Calculated properties

According to HSE06, Sr3GaN3 [P63/m] has a calculated VBM–CBM gap of 1.45 eV.
At the HSE06 level, K5Br7 [C2/m] shows a calculated VBM–CBM gap of 2.48 eV.